Simulation summary

compound & space group & case & theory & bond distance r_Ga–Sb (bond with the largest elongation, ε_tensile = 12.5%) [Å] \\
\hline
GaSb & F-43m & in tension along [111], other stresses relaxed & r²SCAN & 2.931 \\